Computed values

| Crystal | Symmetry | lab value | Method | Calculated band gap [eV] |
|---|---|---|---|---|
| K6O(PO4)Cl | F-43m | - | HSE06 hybrid DFT | 3.26 |
| rhombohedral NaGeP | R3m | - | HSE06 hybrid DFT | 1.15 |
| tetragonal Mg₃Pd₁₂Pt | P4/mmm | - | r2SCAN meta-GGA | 0.00 |
| tetragonal sodium tetrafluoroaurate (NaAuF₄) | I4/mcm | - | HSE06 hybrid DFT | 4.24 |
| monoclinic Tl₂SrPaBr₈ | P2/m | - | r²SCAN+rVV10 | 1.16 |
| La3GeI3 | I4132 | - | HSE06 hybrid DFT | 0.00 |
| barium monoferrite (BaFe2S4) | I4/m | - | GW (G0W0 from r²SCAN) | 2.18 |
| monoclinic RbBiCuCl₆ | C2 | - | HSE06 hybrid DFT | 2.46 |
| cubic germanium telluride | - | GeTe (R3m): optical gap 0.8 eV (crystalline, approximate absorption edge, probably Burstein-shifted above the true gap) | GW (G0W0 from HSE06) | 0.37 |
| trigonal PdIrTeO₆ | P3̄1c | - | HSE06 hybrid DFT | 0.58 |
| rhombohedral Na₄OsH₆ | R3̄c | - | HSE06 hybrid DFT | 3.32 |
| NZP-type CaHf₄(PO₄)₆ | - | - | HSE06 hybrid DFT | 6.86 |